Formula & System & Functional & Remark & Result \\
\hline
surface reaction MoO$_2$Cl$_2$(ads) + B(ads) → MoO$_2$Cl(ads) + BCl(ads) on Mo(111) & - & rev-vdW-DF2 & the barrier may be too low, as DFT didn't follow the whole path & Mo-Cl distance in the transition state (breaking bond) 3.56 Å; Cl-B distance in the transition state (forming bond) 2.10 Å; magnitude of the transition state's imaginary frequency (rigid slab) 75 cm-1; net Bader charge on the adsorbate in the transition state -2.61 e; zero-point correction to the forward barrier -0.02 eV \\
dissociation step MoO(HCl)(NH$_2$)Cl(ad) → MoO(NH$_2$)Cl(ad) + HCl(ad) on β-Mo$_2$N(001) with mixed Mo/N termination & - & rev-vdW-DF2 & - & Mo-Cl distance in the transition state (breaking bond) 3.69 Å; magnitude of the transition state's imaginary frequency (rigid slab) 46 cm-1; net Bader charge on the adsorbate in the transition state -0.88 e; zero-point correction to the forward barrier -0.01 eV \\
reaction MoO2Cl2* + H* → MoO2Cl* + HCl* on Si-terminated tetragonal MoSi2(112) precovered with 7.3 H per nm² & surface cell area 1.24 nm² & rev-vdW-DF2 & the barrier may be far too high, as the path may not begin at the reactant's lowest pose; the surface itself rearranges; the layer rearranges into a higher form than its reference, and a lower one may exist & Mo-Cl distance in the transition state (breaking bond) 3.19 Å; Cl-H distance in the transition state (forming bond) 1.34 Å; magnitude of the transition state's imaginary frequency (rigid slab) 84 cm-1; net Bader charge on the adsorbate in the transition state -2.43 e; zero-point correction to the forward barrier -0.06 eV \\
surface reaction MoCl$_2$* + H* → MoCl* + HCl* on the Si-terminated Mo$_3$Si(110) surface & - & rev-vdW-DF2 & - & Mo-Cl distance in the transition state (breaking bond) 3.83 Å; Cl-H distance in the transition state (forming bond) 1.45 Å; magnitude of the transition state's imaginary frequency (rigid slab) 104 cm-1; net Bader charge on the adsorbate in the transition state -0.17 e; zero-point correction to the forward barrier -0.10 eV \\